formula & case & functional & remark & result \\
\hline
gas-phase reaction Zr(NHtBu)(OMe)3 → Zr(NH2)(OMe)3 + Me2C=CH2 & - & CCSD(T)//PBE0-D3(BJ) & not checked against measurements & one-step activation enthalpy at 298 K 289.6 kJ mol⁻¹ \\
the gas-phase reaction AlH(CH3)2 → Al(CH2)(CH3) + H2 & - & r2SCAN+rVV10//PBE0-D3(BJ) & the same calculation in ωB97M-V missed its lab check on main-group barriers; the saddle lies below the separated products & ΔH‡(298 K), single step 270.2 kJ mol⁻¹ \\
the gas-phase reaction AsH2(nPr) → AsH + C3H8 & - & ωB97M-V//PBE0-D3(BJ) & not checked against measurements; the products need a change of spin & one-step activation enthalpy at 298 K 199.3 kJ mol⁻¹; single-step barrier height in Gibbs free energy at 298 K and 1 bar 198 kJ mol⁻¹; single-step barrier height in Gibbs free energy at 500 K and 1 bar 198 kJ mol⁻¹; single-step barrier height in Gibbs free energy at 700 K and 1 bar 198 kJ mol⁻¹ \\
gas-phase reaction MoO(NMe2)4 → Mo(O)H(NMe2)3 + MeN=CH2 & - & r2SCAN-D4//PBE0-D3(BJ) & not checked against measurements & one-step activation enthalpy at 298 K 168.5 kJ mol⁻¹ \\
gas-phase reaction Ga(dmap) + H2O → Ga(OH) + Hdmap & dmap: 1-dimethylamino-2-propoxo & ωB97M(2)//PBE0-D3(BJ) & not checked against measurements; the saddle lies below the separated products; the reactants first form a complex; the barrier from the reactants' complex may be much higher & enthalpy of activation at 298 K (one step, relative to separated reactants) -11.9 kJ mol⁻¹ \\
gas-phase reaction MoO2Br2 + C6H5OH → MoO2(OC6H5)Br + HBr & second reactant: a molecular model of a phenolic hydroxyl; surface modeled: an oxidised carbon mask, or a resist & PBE0-D3(BJ)//ωB97X-D3(BJ) & not checked against measurements & H(TS) − H(separated reactants) at 298 K on the singlet (S = 0) surface 42.9 kJ mol⁻¹ \\
the gas-phase ligand exchange Rh(CH2CHCH2)3 + SiH(CH3)3 → RhH(CH2CHCH2)2 + Si(CH2CHCH2)(CH3)3 & - & ωB97M-V//ωB97X-D3(BJ) & not checked against measurements & H(TS) − H(separated reactants) at 298 K on the singlet (S = 0) surface 121.7 kJ mol⁻¹ \\
the gas-phase reaction MoCl5 + Si(OCH3)(OSiH3)3 → Mo(OSi(OSiH3)3)Cl4 + CH3Cl & second reactant: a molecular model of a methoxy group; surface modeled: silica & ωB97M-V//ωB97X-D3(BJ) & not checked against measurements & activation enthalpy at 298 K relative to the separated reactants on the doublet surface 142.4 kJ mol⁻¹ \\
gas-phase reaction MoCp2H2 + NH3 → MoCpH2(NH2) + CpH & - & ωB97M-V//PBE0-D3(BJ) & not checked against measurements; the barrier from the reactants' complex may be much higher & enthalpy of activation at 298 K (one step, relative to separated reactants) 223.3 kJ mol⁻¹; Gibbs free energy of activation at 298 K and 1 bar (one step, relative to separated reactants) 268 kJ mol⁻¹; Gibbs free energy of activation at 500 K and 1 bar (one step, relative to separated reactants) 299 kJ mol⁻¹; Gibbs free energy of activation at 700 K and 1 bar (one step, relative to separated reactants) 329 kJ mol⁻¹ \\
gas-phase reaction Si(OMe)3(OtBu) → Si(OH)(OMe)3 + Me2C=CH2 & - & ωB97M-V//PBE0-D3(BJ) & not checked against measurements & one-step activation enthalpy at 298 K 226.6 kJ mol⁻¹; single-step barrier height in Gibbs free energy at 298 K and 1 bar 223 kJ mol⁻¹; single-step barrier height in Gibbs free energy at 500 K and 1 bar 220 kJ mol⁻¹; single-step barrier height in Gibbs free energy at 700 K and 1 bar 218 kJ mol⁻¹ \\
gas-phase reaction Si(CH3)2(N(CH3)2)2 + cyclo[NHSiH2NHSiH2] → Si(CH3)2(N(CH3)2)(NHSiH2NHSiH2N(CH3)2) & second reactant: a molecular model of a silazane ring of two Si; surface modeled: silicon nitride & PW6B95-D3(BJ)//ωB97X-D3(BJ) & not checked against measurements; a structure keeps a stray imaginary mode & H(TS) − H(separated reactants) at 298 K on the singlet (S = 0) surface 39.8 kJ mol⁻¹ \\
gas-phase reaction Si(CH3)3(OCH(CH2N(CH3)2)(CH3)) → CH3N(CH3)CH2C(CH3)O + SiH(CH3)3 & - & optB88-vdW//PBE0-D3(BJ) & the same calculation in ωB97M-V missed its lab check on main-group barriers & ΔH‡(298 K), single step 261.3 kJ mol⁻¹ \\
gas-phase silylation reaction Co(CH$_2$CHCH$_2$)(CO)$_3$ + SiH$_2$Cl$_2$ → Co(SiHCl$_2$)(CO)$_3$ + CH$_3$CHCH$_2$ & - & ωB97M-V//ωB97X-D3(BJ) & not checked against measurements; part of the path wasn't followed, so the barrier may be higher & H(TS) − H(separated reactants) at 298 K on the singlet (S = 0) surface 69.8 kJ mol⁻¹ \\
gas-phase reaction In(NEtMe)3 + NH3 → In(NH2)(NEtMe)2 + HNEtMe & - & ωB97M(2)//PBE0-D3(BJ) & not checked against measurements; the saddle lies below the separated products; the reactants first form a complex; the barrier from the reactants' complex may be much higher & enthalpy of activation at 298 K (one step, relative to separated reactants) -28.8 kJ mol⁻¹ \\
gas-phase reaction Te(NEtMe)2 + H2O → Te(NEtMe)(OH) + HNEtMe & - & ωB97M-V//PBE0-D3(BJ) & not checked against measurements; the barrier from the reactants' complex may be much higher & enthalpy of activation at 298 K (one step, relative to separated reactants) 33.9 kJ mol⁻¹; Gibbs free energy of activation at 298 K and 1 bar (one step, relative to separated reactants) 80 kJ mol⁻¹; Gibbs free energy of activation at 500 K and 1 bar (one step, relative to separated reactants) 111 kJ mol⁻¹; Gibbs free energy of activation at 700 K and 1 bar (one step, relative to separated reactants) 142 kJ mol⁻¹ \\
gas-phase ligand-exchange reaction IrF$_6$ + TiCl$_4$ → IrClF$_5$ + TiCl$_3$F & - & PBE0-D3(BJ)//ωB97X-D3(BJ) & not checked against measurements; strong spin-orbit coupling is left out & ΔH‡(298 K) from separated reactants on the quartet surface 98.4 kJ mol⁻¹ \\